First-principles data

[r²SCAN] CdHg₂Zn₃S₆ in #156 (remark: doubtful): lattice thermal conductivity at 300 K, averaged over x, y and z = 1.292 W/mK, κph ∥ c at 300 K = 0.511 W/mK, Tr(κL)/3 at 300 K with zero isotopic mass variance = 1.313 W/mK
[r2SCAN+rVV10] ZrTa₃Al₂C₂ in #156: volume = 14.9 A^3/atom